* planar-constrained hexagonal h-Al₀.₇₅Sc₀.₂₅N doped with Si on 6.25% of cation sites and charge-balanced by 2.08% cation vacancies, εxx = εyy = +2% referred to the wurtzite phase's (0001) plane, one SQS realization, Al₃₂Sc₁₂Si₃N₄₈: HSE06 on r²SCAN+rVV10 geometries (remark: not checked against measurements) E_VBM − E_VBM(wurtzite film), aligned at the anions 0.65 eV, conduction-band minimum (CBM) position vs. that of the WZ film, with energies lined up at the anions -0.24 eV
* layered hexagonal (held flat) AlN with Mg on 25% of the cation sites and Ta on 12.5% of the cation sites, clamped to the wurtzite phase's (0001) plane at -3% biaxial strain, one quasi-random Al30Mg12Ta6N48 cell: HSE06 on r²SCAN+rVV10 geometries (remark: not checked against measurements) E_VBM − E_VBM(wurtzite film), aligned at the anions 0.27 eV, conduction-band minimum (CBM) position vs. that of the WZ film, with energies lined up at the anions -0.59 eV